TlCrC2O6 in R-3, neutral C vacancy, 30-atom cell
functional: vdW-DF-C09
total spin magnetic moment of the cell: 5 Bohr magnetons
largest local spin magnetic moment μ_spin: 1.625 Bohr magnetons

Pt2USi2 in Fmmm, orthorhombic, Nb atom occupying a U lattice site (Nb_U), 1/6 substitution
functional: BEEF-vdW
remark: doubtful: the moment doesn't fit the electron count, so bands are partly filled on this k-mesh
total spin magnetic moment of the cell: 2.64 Bohr magnetons
largest local spin magnetic moment μ_spin: 2.326 Bohr magnetons

ordered BeCl1.5I0.5 in Cm, monoclinic, Ga atom occupying a Be lattice site (Ga_Be), 1/12 substitution
functional: r2SCAN+rVV10
total spin magnetic moment of the cell: 1 Bohr magnetons
largest local spin magnetic moment μ_spin: 0.321 Bohr magnetons

ilmenite-type nickel titanium oxide, Sr atom occupying a Ti lattice site (Sr_Ti), 1/8 substitution
functional: DFT (r2SCAN)
remark: not the ground state
total spin magnetic moment of the cell: 14 Bohr magnetons
largest local spin magnetic moment μ_spin: 1.623 Bohr magnetons